## ScTi$_3$V$_4$W$_4$B$_8$C$_4$ (Amm2, orthorhombic)
r2SCAN results
compression modulus: 287 GPa

## Zr3P (Pnma)
r2SCAN results
compression modulus: 125 GPa

## Ti$_2$Ta$_2$AlC$_3$ (P6$_3$/mmc, hexagonal)
r2SCAN results
compression modulus: 206 GPa

## TiTa$_2$GeCN (P6$_3$mc, hexagonal)
r2SCAN results
compression modulus: 231 GPa

## HfRuRh$_2$In$_2$ (P4mm, tetragonal)
PBEsol results
compression modulus: 187 GPa

## Zn$_2$Cr$_7$Se$_3$S$_6$ (P$\bar{3}$1m, trigonal)
r2SCAN+U results
compression modulus: 91 GPa

## ordered ZnTe$_{0.125}$Se$_{0.25}$S$_{0.625}$ (I$\bar{4}$, tetragonal)
r2SCAN results
compression modulus: 70 GPa

## Cd$_2$GeON$_2$ (Cc, monoclinic)
r2SCAN results
compression modulus: 134 GPa

## NaB$_7$C$_2$ (P4/mmm, tetragonal)
r2SCAN+rVV10 results
compression modulus: 160 GPa

## Zr$_2$W$_3$Si (P4$_3$32, cubic)
r2SCAN results
compression modulus: 202 GPa

## melilite-type Sr$_2$Al$_2$SiO$_7$
r2SCAN results
compression modulus: 109 GPa

## YSc$_3$O (P2$_1$/c, monoclinic)
r2SCAN results
compression modulus: 68 GPa

## β-ZrSi (Cmcm, orthorhombic)
r2SCAN results
compression modulus: 150 GPa

## Mg2Zn2InNS4 (P3m1)
r2SCAN results
compression modulus: 86 GPa

## Mn$_2$Fe$_3$Si (R$\bar{3}$m, rhombohedral)
r2SCAN results
compression modulus: 130 GPa

## TaCrBe (Imma, orthorhombic)
PBEsol results
compression modulus: 213 GPa

## BCo2DySi (P4/mmm, #123)
r2SCAN results
compression modulus: 150 GPa

## TiTa$_3$ (Immm, orthorhombic)
r2SCAN results
compression modulus: 165 GPa

## Hf2Ti3ZnB8 (R-3m)
r2SCAN results
compression modulus: 205 GPa

## Fe6Be2N (Fm-3m)
r2SCAN results
compression modulus: 166 GPa

## Fe5Co4Al (P4/mmm)
r2SCAN results
compression modulus: 181 GPa

## TiWC$_2$ (P6$_3$/mmc, hexagonal)
r2SCAN results
compression modulus: 333 GPa

## Zr6Re6AlSi5 (P-6)
r2SCAN results
compression modulus: 213 GPa

## Hf5ZrTi3 (P63/mcm)
r2SCAN results
compression modulus: 98 GPa

## Al$_2$Si$_3$C$_4$O (P2$_1$, monoclinic)
r2SCAN+rVV10 results
compression modulus: 198 GPa

## Ho$_2$RuPt (Fm$\bar{3}$m, cubic)
r2SCAN results
compression modulus: 130 GPa

## RuC$_3$O$_3$Br$_2$ (C2/m, monoclinic)
r2SCAN+rVV10 results
compression modulus: 13 GPa

## Zr$_4$Zn$_2$O (C2/m, monoclinic)
r2SCAN results
compression modulus: 131 GPa

## NiCuAl$_3$ (P3m1, trigonal)
PBEsol results
compression modulus: 130 GPa

## TiTaC (Pnma, orthorhombic)
r2SCAN results
compression modulus: 223 GPa

## ordered Ga$_{0.25}$Al$_{0.75}$N (P$\bar{4}$3m, cubic)
r2SCAN results
compression modulus: 207 GPa

## Lu$_2$Mo$_4$Ga$_3$C$_3$ i-MAX phase
r2SCAN results
compression modulus: 168 GPa